Calculated properties

At the r2SCAN level, BaH3NaPd (space group P63/mmc, no. 194) shows a band center of the strongest IR absorption of 279 cm⁻¹, an infrared intensity I_IR of the strongest IR-active phonon of 1678 km/mol, an infrared intensity sum of 3974 km/mol and a highest polar LO phonon frequency of 1424 cm⁻¹.

According to r2SCAN+rVV10 and r2SCAN, beta-aluminium telluride (space group P21/c, no. 14) has a band center of the strongest IR absorption of 280 cm⁻¹, an infrared intensity I_IR of the strongest IR-active phonon of 262 km/mol, an infrared intensity sum of 1133 km/mol and a highest polar LO phonon frequency of 391 cm⁻¹.

According to r2SCAN and HSE06, AlIrLaO6 (space group P-31c, no. 163) has a band center of the strongest IR absorption of 504 cm⁻¹, an infrared intensity I_IR of the strongest IR-active phonon of 4081 km/mol, an infrared intensity sum of 9685 km/mol and a highest polar LO phonon frequency of 752 cm⁻¹.

According to r2SCAN+U and PBEsol+U, chromous phosphate (space group P21/c, no. 14) has a band center of the strongest IR absorption of 954 cm⁻¹, an infrared intensity I_IR of the strongest IR-active phonon of 2028 km/mol, an infrared intensity sum of 8407 km/mol and a highest polar LO phonon frequency of 1189 cm⁻¹.